Computed values

r2SCAN+rVV10 gives an unsupported 8-cation-layer Hf0.5Zr0.5O2 (100) slab cleaved from the tetragonal P42/nmc phase (indices in the a, b, c = 3.6, 3.6, 5.2 Å setting, Hf/Zr alternating plane by plane, after adsorption of 3 HCl per side per 37 Å² cell) (remark: not checked against measurements) a spacing between cation layers 1 and 2 (counted from the surface, mean of both faces) of 1.587 Å, a spacing between cation layers 2 and 3 (counted from the surface, mean of both faces) of 1.915 Å, a spacing between cation layers 3 and 4 (counted from the surface, mean of both faces) of 1.753 Å and a spacing between cation layers 4 and 5 (counted from the surface, mean of both faces) of 1.814 Å.